amorphous indium gallium zinc oxide with an atomic ratio of In:Ga:Zn = 3:2:1, O atom (bonded to 2 Ga and 1 Zn; 2.64 Å from the defect) at an O vacancy holding one H (charge +1; as H on metal; the missing O was bonded to 1 Ga and 3 Zn; nearest metals Ga at 1.8 Å, Zn at 2.1 Å, Zn at 2.4 Å, Zn at 2.5 Å and In at 3.2 Å) by HSE06 on r2SCAN geometries (remark: such values missed their lab check; a learned potential made the glass) => ¹⁷O quadrupole coupling constant (C_Q) 5.53 MHz
amorphous In-Ga oxide (In:Ga = 1:2), O atom (bonded to 1 In and 3 Ga; to 1 In and 2 Ga without the defect; 2.40 Å from the defect) at an O vacancy with one H 2.7 Å away (charge -1; as H on metal; the missing O was bonded to 1 In and 2 Ga; the metals nearest to the vacant site are Ga at 0.8 Å, In at 2.3 Å, Ga at 2.8 Å, Ga at 3.2 Å and Ga at 3.5 Å) by HSE06 on r2SCAN geometries (remark: such values missed their lab check; a learned potential made the glass; metals trap two of the electrons, and in HSE06 such forms are almost never as stable as charge +1) => ¹⁷O quadrupole coupling constant (C_Q) 4.45 MHz